| Compound | Space group | System | Functional | Result |
|---|---|---|---|---|
| VNbCSn | P-6m2, No. 187 | (11-20) slab, thickness t = 6.3 Å | HSE06 | computed E_g 0.00 eV |
| Mg8SiSn3 | Pm-3m | - | HISS | computed E_g 0.50 eV |
| InRhF6 | R-3, No. 148 | Ru on the Rh site, substitution level 1/4 | r2SCAN | total magnetic moment per cell 1 μ_B; max. atomic spin moment m_s 0.881 μ_B |
| RhPt3Zn4 | P4/mmm, No. 123 | Pd on the Pt site (site 2 of 3), 16.7% Pd doping | r2SCAN+SOC | average DOS within approximately ±0.4 eV of the Fermi level 0.233 states/eV per atom |